Computed values

1. Al2NiRu2 (I4mm, no. 107): HSEsol DOS within ~0.4 eV of EF 0.685 states/eV per atom
2. AlB2-type Ga2Ba, neutral H_i, 24-atom simulation cell: r²SCAN+SOC DOS within ~0.4 eV of EF 0.480 states/eV per atom
3. Ru3TaB (Pm-3m, no. 221): SCAN+rVV10 DOS within ~0.4 eV of EF 0.275 states/eV per atom
4. Hg3BeTe2S2 (Cmm2, no. 35): DFT (LDA) DOS within ~0.4 eV of EF 0.090 states/eV per atom
5. AlZr4C2Sb (P-6m2, no. 187): rev-vdW-DF2 DOS within ~0.4 eV of EF 0.430 states/eV per atom
6. ScPd2Zn3 (P6/mmm): DFT (LDA) DOS within ~0.4 eV of EF 0.559 states/eV per atom
7. NiIr3Ca2Ge4 (C222, no. 21), In_Ge (site 1 of 3), sublattice concentration 1/12: DFT-PBEsol DOS within ~0.4 eV of EF 0.541 states/eV per atom
8. PtV7 (I4/mmm, no. 139): DFT-HSE06 DOS within ~0.4 eV of EF 0.577 states/eV per atom
9. 6R-tantalum(IV) selenide, Sb_Se (site 2 of 4), sublattice concentration 1/16: HSE06+D3(BJ) DOS within ~0.4 eV of EF 0.416 states/eV per atom
10. Mo5TiGe2 (P-4m2, no. 115), neutral Vac_Mo (next to 2 Ti), 32-atom simulation cell: DFT-PBEsol DOS within ~0.4 eV of EF 0.545 states/eV per atom
11. Al4V5 (I4/mmm, no. 139), Ti_V (next to 6 Al and 6 V), sublattice concentration 1/15: DFT-PBEsol DOS within ~0.4 eV of EF 0.720 states/eV per atom
12. Pd2CrV5 (P-4m2, no. 115): DFT-PBEsol DOS within ~0.4 eV of EF 1.316 states/eV per atom, spin polarisation of the electronic states near the Fermi level -3.42 %, isotropic shear modulus μ (Hill approximation) 85.10 GPa, Young's modulus E in the Hill approximation 223.8 GPa, maximum zone-centre vibrational frequency of the computational cell 281.0 cm⁻¹, largest atomic spin magnetic moment 1.154 μ_B
13. L12 FeNi3 (Pm-3m, no. 221), Ru_Fe, sublattice concentration 1/8: DFT-PBEsol DOS within ~0.4 eV of EF 0.946 states/eV per atom, spin polarisation of the electronic states near the Fermi level -53.06 %, total spin moment per cell 36.85 μ_B, largest atomic spin magnetic moment 2.954 μ_B
14. B20 nickel monosilicide (P2_13, no. 198), Be_Si, 25% Be-doped: DFT-r2SCAN DOS within ~0.4 eV of EF 0.302 states/eV per atom
15. NbRhAs2 (Pnma), Au substituting for Rh, 1 in 8: WC DOS within ~0.4 eV of EF 0.408 states/eV per atom
16. GaMnGe (P4/nmm, no. 129), Ag_Mn, sublattice concentration 1/8: MS0 DOS within ~0.4 eV of EF 0.430 states/eV per atom, spin polarisation of the electronic states near the Fermi level -22.47 %, largest atomic spin magnetic moment 3.379 μ_B
17. Sr4PSe2 (Cmcm, no. 63), S_P, sublattice concentration 1/6: DFT-r2SCAN DOS within ~0.4 eV of EF 0.420 states/eV per atom
18. NiAl6 (R-3), neutral Ni-on-Al antisite, 63-atom cell: DFT-PBEsol DOS within ~0.4 eV of EF 0.383 states/eV per atom
19. ZrRh6Ge4 (P-6m2), neutral Zr-on-Ge antisite (9-fold site), 33-atom cell: DFT-PBEsol DOS within ~0.4 eV of EF 0.475 states/eV per atom
20. Nb3Ti (P4/mmm, no. 123): MS-B86bl DOS within ~0.4 eV of EF 1.528 states/eV per atom
21. Ga2In6Ba (P4/mmm, no. 123): DFT-HSE06 (remark: doubtful) DOS within ~0.4 eV of EF 0.393 states/eV per atom
22. NiAs-type aluminum monophosphide, O_P, sublattice concentration 1/24: vdW-DF3-opt2 (remark: doubtful) DOS within ~0.4 eV of EF 0.157 states/eV per atom
23. WNaCs2F6 (Fm-3m, no. 225), Rb_Cs, sublattice concentration 1/6: DFT-r2SCAN (remark: doubtful: the average over energy may be far from the value at the Fermi level itself, and can even change the other way) DOS within ~0.4 eV of EF 0.834 states/eV per atom
24. Ca2Ir3ZnGa4 (P-4m2), Cd substituting for Ga (site 2 of 3), 1 in 16: r²SCAN+SOC DOS within ~0.4 eV of EF 0.438 states/eV per atom